DFT results

Within optB88-vdW//rev-vdW-DF2, HCOOH* → COOH* + H* on Cp-precovered Mo(110) (2.3 Cp/nm²) (periodic surface cell of 1.75 square nanometres) (remark: the same calculation in rev-vdW-DF2 missed its lab check on clean surfaces' barriers; any barrier to entering the layer is left out) is found to have an apparent activation energy relative to the gas-phase reactant of -1.30 eV.
NH3* → NH2* + H* on EtCp-precovered Ru(0001) (1.3 EtCp/nm²) (periodic surface cell of 1.59 square nanometres) was studied in rev-vdW-DF2 (remark: this method missed its lab check on clean surfaces' barriers; any barrier to entering the layer is left out), where its apparent activation energy relative to the gas-phase reactant equals 0.25 eV.
Within optB88-vdW//rev-vdW-DF2, the reaction Rh(C2H4)2(Cp)* → Rh(C2H4)(Cp)* + C2H4* on Rh(111) precovered with 5.1 H per nm² (periodic surface cell of 1.57 square nanometres) (remark: the same calculation in rev-vdW-DF2 missed its lab check on clean surfaces' barriers; a lower path, on which other bonds change too, may exist; any barrier to entering the layer is left out; only an estimate, as no saddle converged) is found to have an apparent activation energy relative to the gas-phase reactant of -0.26 eV.